Computed values

crystal & space group & method & result \\
\hline
TiLiCl3 & No. 155 & r2SCAN+U+rVV10 & mass density 2.62 g/cm^3; energy above the convex hull of competing phases 27 meV atom⁻¹ \\
HfScNaO4 & No. 38 & r2SCAN & mass density 6.08 g/cm^3; crystal binding energy relative to isolated atoms 6.59 eV atom⁻¹ \\